HSE06@PBE gives a 2D form of Sn2GeSe6 (P-31m) (2L) an ionization energy of 6.2 eV.
HSE06@PBE predicts that a (11-20) slab of GaBP2 (R3m) (7.0 Å thin film) has an ionization energy of 5.8 eV.
PBE gives a neutral vacant Ga site (site 4 of 5) in ordered Ga0.875Al0.125As (Cm) (32-atom host supercell, chemical potentials taken from the elemental phases) a formation energy E_f of 3.1 eV.
PBEsol gives N substituting for C (next to 4 Nb and 2 Ta) in Ta2NbC3 (I4/mmm) (1 in 15) a ΔE_sub of -1.1 eV.